IrO2 (P42/mnm, tetragonal), helium interstitial migration, at the highest-energy transition state for diffusion along [001], He coordinated by 4 O and 4 Ir / r²SCAN / partial charge on helium from Bader analysis: -0.05 e / V_Bader(He): 4.2 Å^3
NbAl3 (I4/mmm, tetragonal), bound He–vacancy pair, with the vacancy on the Al site,, lowest-energy Al site, He coordinated by 4 Nb and 8 Al / r²SCAN / partial charge on helium from Bader analysis: -0.11 e / V_Bader(He): 6.0 Å^3